Simulation summary

According to r²SCAN+rVV10, ordered CdTe0.8S0.2 (space group P3m1, #156) has a magnetization M of 0.00 μB per atom.
According to r2SCAN, Mn6NdGe6 (space group Amm2, #38) (remark: 4f moments left out) has a magnetization M of 0.00 μB per atom.
At the r²SCAN+rVV10 level, monoclinic iron(III) arsenate shows a magnetization M of 0.00 μB per atom.
At the r2SCAN level, Ti2Eu3O5 (space group Immm, #71) (remark: the magnetic order is undecided) shows a magnetization M of 0.00 μB per atom.
According to r2SCAN, CuZn2AlO4 (space group I-42m) has a magnetization M of 0.00 μB per atom.
According to r2SCAN, FeNi4S4 (space group I-42m, #121) has a magnetization M of 0.01 μB per atom.
According to PBEsol, α-PbO2-type germanium(IV) oxide (space group Pbcn, #60) has a magnetization M of 0.00 μB per atom.
At the r2SCAN level, Co4Ni (space group I4/m) shows a magnetization M of 1.61 μB per atom.
According to r2SCAN, GaNb3Si (space group Pmc2_1, #26) has a magnetization M of 0.00 μB per atom.
According to HSE06+D3, MnGe2Se4 (space group C2/m, #12) has a magnetization M of 0.00 μB per atom.
According to PBEsol, AlRh5Ti2 (space group Pbam, #55) has a magnetization M of 0.00 μB per atom.
According to HSE06, ZrSrGeO5 (space group C2/c, #15) has a magnetization M of 0.00 μB per atom.
At the r2SCAN level, Sc3In5 (space group Cmmm) shows a magnetization M of 0.00 μB per atom.
At the r2SCAN level, GaNiSr2 (space group Amm2, #38) shows a magnetization M of 0.00 μB per atom.
According to r2SCAN, elemental gallium-I has a magnetization M of 0.00 μB per atom.
At the r2SCAN level, Sb2F7 (space group P2_1/m, #11) shows a magnetization M of 0.00 μB per atom.